Computed values

formula, space group, system, functional, result
zirconium tantalum nitride ZrTaN3, "Pnma, orthorhombic", -, r2SCAN, net magnetic moment 0.00 μB per atom
PtBi2 intermetallic, "C2/m, monoclinic", -, r2SCAN+rVV10, formation energy -0.21 eV per atom
ordered CsCd0.5Zn1.5Bi2, "Ibam, orthorhombic", -, r2SCAN+rVV10, volume 32.4 Å³ per atom
PtSi4P2, "Cm, monoclinic", -, HSE06, calculated band gap 1.30 eV
La2EuO3I3, "Pmmn, orthorhombic", -, PBEsol, "energy to lift an f electron into the empty bands, in the Hubbard-I limit 8.5 eV"
lithium barium sulfide Li2BaS2, "I4/mmm, tetragonal", spin-unpolarized, PBE, volume 20.4 Å³ per atom
calcium manganese iron oxide Ca3MnFe2O8, "Pmn2_1, orthorhombic", -, HSE06, calculated band gap 3.04 eV
ScCo3B, Pm-3m, -, PBE, formation energy -0.39 eV per atom
lanthanum copper manganese oxide La2CuMnO6, "P-1, triclinic", -, r2SCAN+rVV10, largest atomic moment 2.56 μB; magnetisation 0.00 T; lead of parallel spins over the best other order -7 meV per magnetic atom
yttrium cobalt germanide Y2Co3Ge5, "Ibam, orthorhombic", -, r2SCAN, formation energy -0.53 eV per atom
hafnium tantalum tungsten carbide Hf2TaW2C5, "I4/mmm, tetragonal", -, r2SCAN, shear modulus 208 GPa; Young's modulus 510 GPa
manganese tantalum sulfide MnTa3S6, "P6_322, hexagonal", -, r2SCAN+rVV10, largest atomic moment 4.09 μB; magnetisation 0.28 T; size of the spin polarisation at Fermi level 48 %; lead of parallel spins over the best other order 20 meV per magnetic atom